DFT results

Q: What does DFT (r2SCAN) give for slip by 1/2[110] on (001) in TaC [Fm-3m] (remark: not checked against measurements)?
A: The unstable stacking-fault energy, relaxed only along the normal is 2476 mJ/m², the fraction of the full slip at which the generalized stacking fault energy peaks, relaxed only along the normal is 0.5 and the ideal shear strength (atoms relaxed only normal to the slip plane) is 31.90 GPa.

Q: What does LDA on r2SCAN geometries give for slip on (001) with slip vector [010] in iridium monosilicide (IrSi) [Pnma] (0.80 Å gap between the atomic planes sheared past each other, unit cell with b < a < c) (remark: not checked against measurements)?
A: The unstable stacking-fault energy, relaxed only along the normal is 2773 mJ/m².

Task: estimate the PBEsol on r2SCAN geometries result for 1/2[1$\bar{1}$0](111) slip in zinc sulfide (ZnS) [F$\bar{4}$3m] (slip between the widely spaced atomic planes (shuffle)) (remark: not checked against measurements).
Answer: unstable stacking energy, atoms relaxed laterally as well as along the fault normal 817 mJ/m²

Q: What does LDA on r2SCAN geometries give for 1/2[1$\bar{1}$0](111) slip in silicon (Si) [Fd$\bar{3}$m] (shuffle plane, p-type with a carrier density of 2×10²⁰ cm⁻³) (remark: not checked against measurements)?
A: The unstable stacking energy, atoms relaxed laterally as well as along the fault normal is 1416 mJ/m².

Task: estimate the PBEsol on r2SCAN geometries result for slip by 1/2[1-10] on (111) in CdTe [F-43m] (in the shuffle set, under 2% compressive biaxial strain in the plane) (remark: not checked against measurements).
Answer: unstable stacking energy, atoms relaxed laterally as well as along the fault normal 348 mJ/m²

Task: estimate the LDA on r2SCAN geometries result for 1/2[1$\bar{1}$1](110) slip in nickel monoaluminide (NiAl) [Pm$\bar{3}$m] (in-plane biaxial strain of +2% (positive = tensile)) (remark: not checked against measurements).
Answer: unstable stacking-fault energy, relaxed only along the normal 923 mJ/m² and generalised stacking fault energy at complete slip, with relaxation restricted to the normal direction 856 mJ/m²

Task: estimate the LDA on r2SCAN geometries result for slip on (110) with slip vector [001] in CuPd [Pm$\bar{3}$m] (remark: not checked against measurements; the true top may lie between two points).
Answer: unstable stacking energy, atoms relaxed laterally as well as along the fault normal 488 mJ/m²

Q: What does PBEsol on r2SCAN geometries give for 1/6[11$\bar{2}$](111) slip in zinc telluride (ZnTe) [F$\bar{4}$3m] (glide set, 3% normal compression of the slip plane, enthalpy-type fault energy at the fixed normal stress this strain produces) (remark: not checked against measurements)?
A: The unstable stacking-fault energy, relaxed only along the normal is 762 mJ/m² and the generalised stacking fault energy at complete slip, with relaxation restricted to the normal direction is 33.7 mJ/m².

Q: What does HSE06 on r2SCAN geometries give for 1/3[$\bar{1}$2$\bar{1}$0](10$\bar{1}$0) slip in aluminum nitride (AlN) [P6$_{3}$mc] (n-type with n = 2×10²⁰ /cm³, glide between planes spaced 1.79 Å) (remark: not checked against measurements)?
A: The unstable stacking-fault energy, relaxed only along the normal is 2729 mJ/m².

Task: estimate the RPBE on r2SCAN geometries result for 1/3[2$\bar{1}$$\bar{1}$0](01$\bar{1}$0) slip in vanadium aluminum carbide (V$_{2}$AlC) [P6$_{3}$/mmc] (interplanar spacing 0.83 Å at the slip plane) (remark: not checked against measurements).
Answer: unstable stacking-fault energy, relaxed only along the normal 2834 mJ/m²

Q: What does LDA on r2SCAN geometries give for slip on (001) with slip vector [100] in titanium disilicide (TiSi$_{2}$) [Cmcm] (glide plane in the 1.78 Å interlayer gap, a the shortest and b the longest lattice vector) (remark: not checked against measurements)?
A: The unstable stacking energy, atoms relaxed laterally as well as along the fault normal is 1540 mJ/m².

Q: What does DFT (r2SCAN) give for 1/2[1$\bar{1}$0](111) slip in silicon carbide (SiC) [F$\bar{4}$3m] (shuffle set, normal strain of −3% (negative = compressive), energies as enthalpies at that constant normal stress) (remark: not checked against measurements)?
A: The unstable stacking energy, atoms relaxed laterally as well as along the fault normal is 3840 mJ/m² and the u$_{max}$/u$_{slip}$ on the γ-line, relaxed both normal to the plane and sideways is 0.5.

Task: estimate the HSE06 on r2SCAN geometries result for 1/3[2$\bar{1}$$\bar{1}$0](0001) slip in indium nitride (InN) [P6$_{3}$mc] (slip between the widely spaced atomic planes (shuffle)) (remark: not checked against measurements; the cell has little or no gap).
Answer: unstable stacking energy, atoms relaxed laterally as well as along the fault normal 1595 mJ/m²

Task: estimate the LDA on r2SCAN geometries result for slip on (201) with slip vector [010] in copper germanide (Cu$_{3}$Ge) [Pmmn] (cut between planes with d = 1.47 Å, axes chosen so that a > c > b) (remark: not checked against measurements).
Answer: unstable stacking-fault energy, relaxed only along the normal 1345 mJ/m²

Task: estimate the PBEsol on r2SCAN geometries result for 1/3[$\bar{1}$2$\bar{1}$0](10$\bar{1}$0) slip in yttrium (Y) [P6$_{3}$/mmc] (remark: not checked against measurements).
Answer: unstable stacking-fault energy, relaxed only along the normal 181 mJ/m²

Q: What does DFT (r2SCAN) give for 1/2[1$\bar{1}$0](111) slip in copper (Cu) [Fm$\bar{3}$m] (remark: not checked against measurements)?
A: The unstable stacking energy, atoms relaxed laterally as well as along the fault normal is 187 mJ/m² and the u$_{max}$/u$_{slip}$ on the γ-line, relaxed both normal to the plane and sideways is 0.74.